formula & symmetry & method & remark & bulk modulus B_0 [GPa] \\
\hline
HgSc4As4S & R3m & MACE-MPA-0 (machine-learned potential) & - & 53 \\
Ta5Ru & Cmmm, orthorhombic & PET-OMat-S (machine-learned potential) & - & 209 \\
Y2ZnGeO6 & R-3, rhombohedral & DFT-PBEsol & - & 142 \\
SrSc2HfO6 & R-3 & MACE-MPA-0 (machine-learned potential) & - & 91 \\
KLiTa2O6 & Fm-3m & DFT-PBEsol & - & 207 \\
Sc4LaBi3O12 & P1, triclinic & DFT-PBEsol & - & 112 \\
NiRhPt4Al6 & I4/mmm, tetragonal & DFT-PBEsol & - & 166 \\
InAl4P5 & I-4 & DFT-PBEsol & - & 83 \\
HfTi2N & Cmmm, orthorhombic & PET-OMat-S (machine-learned potential) & - & 140 \\
InSb2O4Br & P4/mmm & DFT-PBEsol & - & 82 \\
HfNbV2N4 & P3m1, trigonal & SevenNet-l3i5 (machine-learned potential) & doubtful: it relaxed to a cell whose proportions differ from the given one's by over 8% & 307 \\
Li2CaSiSe4 & I-4 & PET-MAD-S 1.6 (machine-learned potential) & - & 31 \\
Ga2AlB2As5 & R3m, rhombohedral & DFT-PBEsol & - & 86 \\
V3Ta2NbC6 & P-3m1, trigonal & DFT-PBEsol & - & 324 \\
LaSc2Mg3 & P4/mmm, tetragonal & PET-OMat-S (machine-learned potential) & doubtful: it relaxed to a cell whose proportions differ from the given one's by over 8% & 41 \\
GeSi3C3Sn & Amm2, orthorhombic & PET-OMat-S (machine-learned potential) & - & 131 \\